Relaxed structures from a DFT study of the C vacancy at the Si core of the 90° Shockley partial in SiC (F-43m)

They can include metastable forms and reference structures, such as a clean host or a free molecule. Learned potentials proposed many of the starting structures, and made any amorphous part.

The defect in the dipole's cell (C287Si288), relaxed in r2SCAN:
575
Lattice="15.0888 -15.1411 0.0158 16.9147 15.1411 -0.0209 0 0 12.3218" pbc="T T T"
C 15.715 -12.925 0.016
Si 17.466 -12.284 0.018
C 12.055 -10.413 0.017
C 17.399 -10.397 0.013
Si 13.837 -9.775 0.017
C 8.442 -7.881 0.025
C 13.822 -7.879 0.018
Si 10.241 -7.237 0.017
Si 15.607 -7.25 0.012
C 15.64 -5.358 0.011
C 10.265 -5.321 0.014
Si 22.699 -4.79 0.016
Si 6.601 -4.695 0.023
Si 12.073 -4.675 0.05
Si 17.428 -4.731 0.002
C 22.75 -2.903 0.017
C 27.843 -2.913 0.004
C 6.529 -2.798 0.02
Si 2.877 -2.193 0.019
Si 14.017 -2.168 0.021
C 2.624 -0.306 0.042
Si 0.817 0.324 0.011
Si 6.101 0.368 0.044
C 27.269 2.159 0.007
Si 29.046 2.831 -0.002
C 18.159 4.741 -0.009
C 23.549 4.682 0.029
Si 25.352 5.331 0.009
Si 19.954 5.358 0
C 9.344 7.239 -0.01
C 14.641 7.273 -0.005
C 19.968 7.257 0.001
Si 11.106 7.857 0.01
Si 16.405 7.899 -0.006
Si 21.756 7.889 0.01
C 11.081 9.718 0.04
C 16.365 9.784 -0.007
C 21.731 9.792 0.003
Si 12.826 10.36 0
Si 18.129 10.415 -0.006
C 18.032 12.303 -0.011
Si 14.469 12.911 -0.017
C 12.155 -2.738 0.093
Si 23.544 2.755 0.063
Si 24.52 -2.324 0.165
Si 11.205 0.565 0.256
C 25.053 -0.5 0.602
Si 8.909 0.496 1.216
C 26.587 -0.492 1.315
Si 13.413 0.485 1.393
C 20.036 -10.369 1.532
C 21.779 -7.886 1.534
Si 18.261 -7.25 1.544
Si 23.549 -7.299 1.544
C 18.289 -5.368 1.542
Si 20.065 -4.755 1.541
Si 9.345 -4.686 1.536
C 20.145 -2.87 1.533
C 9.342 -2.783 1.497
C 14.867 -2.83 1.55
Si 21.92 -2.275 1.547
Si 16.684 -2.201 1.535
C 22.166 -0.384 1.483
C 16.92 -0.314 1.513
Si 18.75 0.313 1.49
Si 30.175 0.313 1.514
C 3.27 2.229 1.54
C 18.959 2.201 1.518
C 8.484 2.303 1.463
C 13.693 2.321 1.497
Si 20.793 2.803 1.527
Si 4.993 2.903 1.523
Si 10.23 2.936 1.505
Si 15.453 2.893 1.514
C 20.845 4.708 1.539
C 26.243 4.665 1.543
C 10.232 4.788 1.531
C 15.512 4.769 1.525
Si 6.704 5.397 1.505
Si 11.995 5.39 1.53
Si 17.285 5.385 1.53
C 11.991 7.25 1.547
C 17.296 7.272 1.535
Si 13.749 7.88 1.539
Si 19.073 7.897 1.539
C 13.713 9.756 1.543
C 19.041 9.792 1.537
Si 15.462 10.4 1.534
Si 20.819 10.431 1.542
C 15.37 12.285 1.524
Si 17.109 12.933 1.527
C 16.89 14.824 1.524
C 13.055 -12.934 1.551
Si 14.818 -12.294 1.556
C 14.74 -10.405 1.556
Si 11.131 -9.805 1.559
Si 16.508 -9.77 1.553
C 11.128 -7.888 1.558
C 16.49 -7.882 1.55
Si 12.927 -7.253 1.558
Si 7.537 -7.241 1.568
C 12.961 -5.351 1.566
C 23.542 -5.449 1.553
C 7.533 -5.316 1.562
Si 25.29 -4.838 1.619
Si 14.765 -4.723 1.552
C 3.824 -2.812 1.564
Si 26.962 -2.328 1.552
Si 5.607 -2.148 1.582
C 5.355 -0.259 1.626
Si 3.492 0.344 1.572
Si 26.269 2.726 1.553
Si 22.652 5.325 1.568
C 22.662 7.246 1.553
C 25.26 -2.995 1.71
Si 11.194 -2.137 1.685
C 24.382 2.106 1.654
Si 23.915 0.231 1.865
C 9.02 -0.32 2.917
C 14.142 -0.283 3.01
C 19.535 -0.336 3.045
C 29.279 -0.335 3.014
Si 10.845 0.097 3.015
Si 16.037 0.338 3.034
Si 21.332 0.266 3.011
Si 27.401 0.265 2.963
C 11.057 2.112 2.989
Si 12.803 2.846 3.044
Si 7.597 2.934 3.01
C 7.588 4.79 3.036
C 15.719 -12.925 3.095
Si 17.47 -12.286 3.099
C 12.051 -10.423 3.096
C 17.398 -10.402 3.092
Si 13.835 -9.782 3.095
Si 19.153 -9.762 3.083
C 8.437 -7.893 3.105
C 13.822 -7.887 3.096
C 19.132 -7.889 3.083
Si 15.605 -7.254 3.091
Si 20.896 -7.277 3.076
Si 10.232 -7.242 3.098
C 15.64 -5.363 3.088
C 20.902 -5.419 3.08
C 10.247 -5.321 3.092
Si 22.668 -4.85 3.086
Si 6.637 -4.655 3.108
Si 12.074 -4.729 3.112
Si 17.426 -4.734 3.081
C 22.673 -3.023 3.083
C 12.149 -2.856 3.145
C 27.846 -2.901 3.099
C 17.526 -2.846 3.074
C 6.617 -2.691 3.114
Si 2.865 -2.198 3.097
Si 13.974 -2.187 3.071
Si 19.317 -2.225 3.07
Si 8.534 -2.144 3.055
C 2.629 -0.307 3.095
Si 0.826 0.324 3.076
C 16.275 2.221 3.055
C 21.654 2.154 3.09
C 27.244 2.163 3.066
C 5.835 2.347 3.072
Si 18.082 2.842 3.06
Si 29.034 2.819 3.065
C 12.846 4.732 3.066
C 18.157 4.737 3.069
C 23.543 4.677 3.129
Si 25.35 5.322 3.091
Si 9.352 5.386 3.062
Si 14.621 5.367 3.067
Si 19.955 5.356 3.078
C 9.342 7.243 3.075
C 14.628 7.248 3.076
C 19.973 7.262 3.079
Si 11.108 7.846 3.094
Si 16.396 7.886 3.075
Si 21.766 7.899 3.089
C 11.089 9.699 3.123
C 16.358 9.773 3.075
C 21.752 9.82 3.084
Si 12.825 10.36 3.089
Si 18.122 10.408 3.075
C 18.024 12.297 3.069
Si 14.464 12.918 3.056
Si 6.013 0.496 3.236
Si 23.53 2.754 3.183
Si 24.353 -2.349 3.262
C 23.839 -0.515 3.728
Si 8.097 0.5 4.275
C 22.297 -0.505 4.397
C 26.732 -0.38 4.547
C 8.453 2.303 4.543
C 13.041 -12.938 4.627
Si 14.811 -12.3 4.634
C 14.736 -10.409 4.637
C 20.033 -10.366 4.631
Si 11.149 -9.785 4.638
Si 16.505 -9.773 4.633
C 11.138 -7.881 4.636
C 16.486 -7.886 4.631
C 21.779 -7.886 4.615
Si 12.934 -7.257 4.641
Si 18.257 -7.255 4.623
Si 23.549 -7.291 4.628
Si 7.539 -7.241 4.645
C 12.967 -5.367 4.645
C 18.283 -5.375 4.622
C 23.543 -5.434 4.638
C 7.54 -5.313 4.646
Si 20.057 -4.769 4.618
Si 9.354 -4.68 4.642
Si 14.763 -4.724 4.624
C 20.129 -2.895 4.613
C 3.798 -2.837 4.635
C 9.383 -2.755 4.643
C 14.861 -2.825 4.609
Si 21.901 -2.332 4.604
Si 26.957 -2.272 4.629
Si 5.562 -2.154 4.647
Si 16.675 -2.2 4.606
C 16.885 -0.312 4.581
Si 13.385 0.336 4.616
Si 18.713 0.317 4.58
Si 30.154 0.31 4.574
C 3.26 2.228 4.629
C 13.632 2.217 4.599
C 18.94 2.205 4.604
Si 10.222 2.832 4.557
Si 15.417 2.848 4.6
Si 20.77 2.817 4.613
Si 26.339 2.805 4.639
Si 4.986 2.907 4.624
C 10.232 4.722 4.58
C 15.491 4.736 4.608
C 20.836 4.717 4.623
C 26.278 4.707 4.627
Si 22.644 5.336 4.649
Si 6.704 5.393 4.588
Si 11.987 5.361 4.609
Si 17.272 5.366 4.61
C 11.986 7.23 4.628
C 17.286 7.256 4.615
C 22.66 7.253 4.634
Si 13.746 7.867 4.619
Si 19.066 7.885 4.619
C 13.714 9.742 4.622
C 19.031 9.778 4.616
Si 15.46 10.398 4.614
Si 20.808 10.417 4.622
C 15.368 12.288 4.603
Si 17.109 12.933 4.606
C 16.891 14.826 4.59
Si 25.299 -4.828 4.677
C 25.275 -2.976 4.735
Si 11.285 -2.194 4.696
C 5.158 -0.291 4.699
C 11.546 -0.315 4.7
Si 3.418 0.333 4.658
C 24.556 2.139 4.739
Si 24.985 0.257 4.95
C 7.824 -0.293 5.983
Si 21.502 0.258 6.036
C 17.524 -2.839 6.149
Si 19.325 -2.221 6.142
Si 8.313 -2.148 6.117
C 14.271 -0.311 6.132
C 19.613 -0.338 6.083
C 29.361 -0.338 6.13
Si 16.071 0.326 6.13
Si 27.566 0.263 6.082
C 16.273 2.214 6.142
C 21.686 2.156 6.13
C 5.883 2.251 6.147
C 11.079 2.323 6.136
Si 18.075 2.844 6.143
Si 7.6 2.925 6.098
Si 12.827 2.894 6.142
C 7.586 4.781 6.12
Si 9.355 5.364 6.126
C 9.345 7.226 6.143
Si 14.469 12.909 6.144
C 15.712 -12.925 6.178
Si 17.463 -12.284 6.179
C 12.055 -10.416 6.18
C 17.397 -10.397 6.174
Si 13.838 -9.779 6.181
Si 19.151 -9.744 6.165
C 8.44 -7.886 6.186
C 13.823 -7.886 6.182
C 19.136 -7.87 6.164
Si 15.605 -7.25 6.172
Si 20.907 -7.258 6.157
Si 10.239 -7.247 6.177
C 15.637 -5.356 6.168
C 20.925 -5.384 6.161
C 10.267 -5.337 6.169
Si 22.698 -4.79 6.175
Si 6.595 -4.701 6.184
Si 12.086 -4.728 6.186
Si 17.425 -4.73 6.16
C 22.749 -2.903 6.177
C 27.843 -2.916 6.165
C 6.518 -2.81 6.183
C 12.188 -2.842 6.199
Si 2.871 -2.196 6.182
Si 14.019 -2.195 6.162
C 2.616 -0.308 6.206
Si 0.812 0.323 6.173
Si 6.051 0.355 6.192
C 27.269 2.157 6.168
Si 23.542 2.754 6.223
Si 29.046 2.829 6.16
C 18.151 4.734 6.153
C 23.547 4.68 6.19
C 12.868 4.761 6.151
Si 25.35 5.328 6.17
Si 14.629 5.378 6.151
Si 19.948 5.354 6.161
C 14.635 7.256 6.158
C 19.964 7.252 6.162
Si 11.105 7.848 6.169
Si 16.398 7.889 6.155
Si 21.753 7.885 6.171
C 11.08 9.712 6.2
C 16.36 9.776 6.155
C 21.726 9.786 6.164
Si 12.825 10.355 6.161
Si 18.124 10.409 6.156
C 18.027 12.299 6.152
Si 24.519 -2.325 6.325
Si 10.906 0.48 6.302
C 25.053 -0.5 6.763
Si 8.819 0.499 7.342
C 26.587 -0.493 7.476
C 9.408 -2.736 7.633
C 22.163 -0.383 7.639
Si 18.753 0.313 7.644
C 8.456 2.314 7.626
C 13.056 -12.934 7.713
Si 14.818 -12.293 7.72
C 14.74 -10.403 7.721
C 20.036 -10.37 7.692
Si 11.132 -9.804 7.721
Si 16.508 -9.768 7.715
C 11.129 -7.888 7.721
C 16.489 -7.88 7.713
C 21.778 -7.886 7.692
Si 12.928 -7.253 7.725
Si 23.549 -7.3 7.698
Si 7.544 -7.233 7.728
Si 18.26 -7.249 7.706
C 23.542 -5.45 7.709
C 12.962 -5.353 7.732
C 18.286 -5.366 7.702
C 7.548 -5.3 7.72
Si 20.063 -4.754 7.701
Si 9.365 -4.664 7.687
Si 14.765 -4.725 7.714
C 20.141 -2.869 7.692
C 3.824 -2.813 7.726
C 14.869 -2.831 7.708
Si 21.918 -2.274 7.706
Si 26.962 -2.328 7.712
Si 11.335 -2.153 7.718
Si 16.687 -2.2 7.693
Si 5.61 -2.147 7.744
C 16.928 -0.314 7.664
Si 3.486 0.343 7.737
Si 13.497 0.332 7.699
Si 30.176 0.314 7.677
C 3.267 2.228 7.701
C 13.65 2.223 7.685
C 18.959 2.201 7.676
Si 26.269 2.727 7.714
Si 20.793 2.804 7.686
Si 4.991 2.9 7.682
Si 10.208 2.938 7.669
Si 15.426 2.854 7.686
C 15.496 4.741 7.691
C 20.846 4.709 7.699
C 26.244 4.666 7.705
C 10.226 4.788 7.684
Si 22.654 5.328 7.728
Si 6.703 5.398 7.662
Si 11.992 5.381 7.69
Si 17.275 5.371 7.693
C 11.989 7.244 7.706
C 17.29 7.262 7.697
C 22.666 7.251 7.714
Si 13.747 7.876 7.699
Si 19.07 7.892 7.7
C 13.712 9.752 7.704
C 19.039 9.788 7.699
Si 15.461 10.398 7.695
Si 20.819 10.431 7.703
C 15.369 12.283 7.686
Si 17.108 12.932 7.69
C 16.891 14.824 7.689
Si 25.289 -4.838 7.777
C 5.341 -0.259 7.792
C 11.758 -0.303 7.762
C 24.383 2.106 7.814
C 25.26 -2.995 7.87
Si 23.914 0.232 8.023
C 9.111 -0.278 9.07
Si 27.401 0.266 9.125
Si 19.155 -9.762 9.244
C 19.133 -7.888 9.244
Si 20.898 -7.277 9.236
C 20.902 -5.418 9.24
Si 22.668 -4.849 9.244
Si 17.425 -4.731 9.244
C 22.672 -3.022 9.242
C 17.524 -2.843 9.237
Si 19.318 -2.222 9.231
Si 8.607 -2.103 9.206
C 14.309 -0.3 9.243
C 19.541 -0.334 9.203
C 29.279 -0.333 9.176
Si 0.83 0.325 9.242
Si 16.11 0.33 9.227
Si 21.336 0.268 9.17
C 11.024 2.242 9.207
C 16.29 2.218 9.222
C 21.658 2.156 9.249
C 27.245 2.165 9.227
C 5.833 2.347 9.235
Si 18.09 2.845 9.222
Si 29.035 2.821 9.227
Si 7.587 2.948 9.174
Si 12.797 2.863 9.22
C 12.85 4.743 9.229
C 18.162 4.739 9.23
C 7.585 4.801 9.197
Si 9.347 5.401 9.219
Si 14.621 5.37 9.231
Si 19.958 5.36 9.239
C 9.34 7.254 9.23
C 14.63 7.251 9.237
C 19.978 7.267 9.24
Si 11.107 7.853 9.25
Si 16.397 7.888 9.236
Si 21.772 7.906 9.249
C 16.36 9.775 9.235
C 21.763 9.83 9.243
Si 12.825 10.363 9.249
Si 18.124 10.41 9.236
C 18.027 12.299 9.23
Si 14.464 12.92 9.217
C 15.722 -12.925 9.258
Si 17.473 -12.286 9.261
C 12.052 -10.42 9.258
C 17.4 -10.401 9.254
Si 13.835 -9.777 9.261
C 8.442 -7.883 9.265
C 13.82 -7.878 9.265
Si 10.236 -7.229 9.257
Si 15.605 -7.25 9.255
C 15.638 -5.358 9.254
C 10.255 -5.3 9.25
Si 12.075 -4.694 9.273
Si 6.653 -4.637 9.266
C 27.846 -2.899 9.26
C 12.158 -2.794 9.295
C 6.649 -2.67 9.268
Si 2.87 -2.196 9.259
Si 14.018 -2.183 9.255
C 2.636 -0.305 9.265
Si 10.879 0.355 9.275
Si 23.533 2.757 9.343
C 23.546 4.681 9.29
Si 25.353 5.328 9.252
C 11.089 9.704 9.281
Si 24.352 -2.348 9.422
Si 6.034 0.498 9.393
C 23.839 -0.514 9.886
Si 8.139 0.515 10.425
C 22.298 -0.504 10.558
C 26.732 -0.379 10.708
Si 30.155 0.312 10.736
C 8.451 2.327 10.706
Si 10.204 2.913 10.739
C 13.042 -12.936 10.788
Si 14.813 -12.298 10.796
C 14.737 -10.407 10.798
C 20.037 -10.365 10.794
Si 11.15 -9.778 10.799
Si 16.507 -9.772 10.794
C 11.139 -7.868 10.797
C 16.488 -7.885 10.793
C 21.781 -7.883 10.778
Si 18.259 -7.254 10.785
Si 23.55 -7.286 10.79
Si 7.545 -7.231 10.806
Si 12.929 -7.233 10.807
C 18.284 -5.374 10.784
C 23.544 -5.431 10.798
C 7.55 -5.298 10.806
C 12.958 -5.323 10.818
Si 20.058 -4.768 10.779
Si 25.299 -4.825 10.837
Si 9.366 -4.659 10.804
Si 14.766 -4.716 10.797
C 20.13 -2.893 10.775
C 3.812 -2.828 10.793
C 14.867 -2.827 10.796
C 9.407 -2.73 10.808
Si 21.902 -2.331 10.765
Si 26.957 -2.27 10.79
Si 16.688 -2.196 10.78
Si 5.582 -2.146 10.804
C 16.942 -0.311 10.765
Si 3.441 0.336 10.824
Si 13.464 0.349 10.774
Si 18.742 0.318 10.751
C 3.266 2.229 10.792
C 13.648 2.237 10.762
C 18.954 2.208 10.765
Si 20.778 2.821 10.774
Si 26.34 2.808 10.8
Si 4.992 2.907 10.788
Si 15.433 2.859 10.761
C 15.499 4.746 10.769
C 20.842 4.722 10.783
C 26.28 4.712 10.787
C 10.219 4.779 10.751
Si 22.649 5.342 10.81
Si 6.707 5.397 10.752
Si 11.984 5.39 10.766
Si 17.28 5.372 10.771
C 11.987 7.251 10.785
C 17.292 7.263 10.775
C 22.665 7.26 10.795
Si 13.748 7.878 10.778
Si 19.072 7.891 10.779
C 13.716 9.75 10.782
C 19.038 9.785 10.776
Si 15.462 10.403 10.774
Si 20.816 10.424 10.781
C 15.369 12.291 10.763
Si 17.111 12.935 10.767
C 16.892 14.827 10.752
C 25.275 -2.973 10.895
Si 11.295 -2.124 10.86
C 5.198 -0.281 10.872
C 11.615 -0.25 10.884
C 24.557 2.142 10.899
Si 24.985 0.258 11.11
C 7.927 -0.269 12.153
Si 21.508 0.259 12.203
Si 27.566 0.265 12.242
Si 19.152 -9.744 12.326
C 19.138 -7.87 12.325
Si 20.908 -7.257 12.319
C 20.926 -5.383 12.323
C 17.53 -2.841 12.319
Si 19.33 -2.22 12.308
Si 8.327 -2.144 12.281
C 14.318 -0.297 12.289
C 19.627 -0.337 12.255
C 29.361 -0.337 12.29
Si 16.1 0.334 12.296
C 16.292 2.224 12.301
C 21.689 2.157 12.293
C 5.894 2.257 12.315
C 11.085 2.396 12.278
Si 18.087 2.849 12.302
Si 7.61 2.928 12.265
Si 12.838 2.959 12.286
C 7.59 4.785 12.288
C 12.876 4.808 12.302
Si 9.354 5.384 12.299
Si 14.64 5.402 12.308
